| Crystal | Symmetry | Case | Functional | Result |
|---|---|---|---|---|
| Sr2Pt6BC | P4mm | 1 + 1 superlattice | r2SCAN | atomic volume 16.4 Å³/atom |
| BaPdRuSi2 | I-4m2 | - | r2SCAN | DOS within ~0.4 eV of EF 0.328 states/eV per atom |